- SiGe(110) covered by Ti$_{3}$Cu$_{4}$: r2SCAN energy per unit interface area -0.24 J m-2
- R-3m Ti5Al2C3(0001) on Fd-3m MgRh2O4(111): r²SCAN+rVV10 (remark: this method failed a lab check: work of separation) ideal work of separation 4.51 J m-2
- orthorhombic SrSn(010)/cubic SrMg(111) junction: r²SCAN+rVV10 ideal work of separation 0.83 J m-2, shortest interfacial contact distance 2.92 Å, work function difference (film minus the substrate) -0.98 eV
- tetragonal LaOF(001) covered by hexagonal WSe$_{2}$(0001): r²SCAN+rVV10 with HSE06 band edges valence band step from the substrate to the film 1.69 eV, conduction band step from the substrate to the film -3.28 eV
- Pbcn Rh2S3(100) on Pnma YCuS2(100): r²SCAN+rVV10 ideal work of separation 0.73 J m-2, shortest interfacial contact distance 2.10 Å, interface dipole barrier -0.25 eV
- orthorhombic Cu$_{2}$GeTe$_{3}$(121)/cubic ZrW$_{2}$(111) junction: r²SCAN+rVV10 shortest interfacial contact distance 2.57 Å
- tetragonal MgF$_{2}$(100)/hexagonal Ti(10$\bar{1}$0) junction: r²SCAN+rVV10 (remark: this method missed its lab check) high-frequency relative permittivity ε$_{∞}$ of the film normal to the interface 1.96
- Sn(100)/NiSi(011): r²SCAN+rVV10 ideal work of separation 1.76 J m-2, vertical distance across the interface 2.04 Å
- orthorhombic Pt$_{3}$Ge$_{2}$(100)/tetragonal TaO$_{2}$(100) junction: r²SCAN+rVV10 ideal work of separation 1.64 J m-2, shortest interfacial contact distance 2.27 Å, work function difference (film minus the substrate) 0.61 eV
- rhombohedral Ba$_{2}$NF(0001)/cubic CaF$_{2}$(111) junction: r²SCAN+rVV10 ideal work of separation 0.77 J m-2, shortest interfacial contact distance 2.16 Å, interface dipole barrier 0.72 eV
- cubic NdHg(100)/orthorhombic CsCuO(110) junction: r²SCAN+rVV10 shortest interfacial contact distance 2.26 Å, interface dipole barrier 2.63 eV
- Tl(10$\bar{1}$0)/1L ZrNCl junction: r²SCAN+rVV10 ideal work of separation (unrelaxed) 0.324 J m-2, out-of-plane spacing between the 2D layer and the electrode 3.055 Å, work function Φ of the contact 3.688 eV, ΔE$_{vac}$ on adding the sheet 1.017 eV
- PtTe/1L antimonene junction: r²SCAN+rVV10 with HSE06 band edges (remark: this method failed a lab check: a barrier's change between two contacts, against spectra) n-type Schottky barrier height 1.094 eV, p-type Schottky barrier height 0.376 eV
- Cu(111) on CdF2(111) (fluorite structure): r²SCAN+rVV10 (remark: this method failed a lab check: a work of adhesion's change between two substrates) ideal work of separation 0.80 J m-2, work of adhesion (lesser of the work of separation and twice the metal surface energy) 0.80 J m-2, equilibrium wetting angle θ$_{eq}$ 125 deg
- cubic AlP(110)/HfO$_{2}$(010) (Pbca) junction: r²SCAN+rVV10 ideal work of separation 2.10 J m-2, shortest interfacial contact distance 1.78 Å, interface dipole barrier 0.78 eV
- cubic HfN(100)/tetragonal Na$_{4}$OI$_{2}$(001) interface: r²SCAN+rVV10 with HSE06 band edges (remark: this method failed a lab check: a barrier's change between two metals on one substrate) n-type Schottky barrier height 0.12 eV, p-type Schottky barrier height 3.61 eV
- CdZnTe$_{2}$(001) covered by MgLa: r2SCAN energy per unit interface area -1.72 J m-2
- Si(111) covered by C$_{49}$-TiSi$_{2}$, with interfacial Y: r²SCAN with HSE06 band edges (remark: this method failed its lab check) n-type Schottky barrier height 0.32 eV, p-type Schottky barrier height 0.79 eV
- P-4m2 AlInAs2(001) [zincblende (100)] on P42/ncm AuBr(001): r²SCAN+rVV10 ideal work of separation 0.31 J m-2, shortest interfacial contact distance 3.27 Å, interface dipole barrier 0.56 eV
- orthorhombic InOF(101) covered by monoclinic As$_{2}$Se$_{3}$(010): r²SCAN+rVV10 with HSE06 band edges valence band step from the substrate to the film 2.12 eV, conduction band step from the substrate to the film 0.94 eV
- ZrN on BAs(110): r2SCAN energy per unit interface area 1.59 J m-2
- tetragonal FeNi(100)/cubic CoCr$_{2}$O$_{4}$(110) interface: r²SCAN+rVV10 with HSE06 band edges (remark: this method failed a lab check: a barrier's change between two metals on one substrate) n-type Schottky barrier height 1.80 eV, p-type Schottky barrier height 2.05 eV
- As in Ag at 400 K: r2SCAN Gibbs energy of GB segregation -0.259 eV, GB segregation energy at the energetically preferred site -0.535 eV, solute relaxation volume 1.895 Å^3
- interface between crystalline NiRu and a-HfO$_{2}$, with 2 interfacial O atoms per nm²: r2SCAN (remark: a learned potential made the glass; this method failed its lab check) effective work function 5.018 eV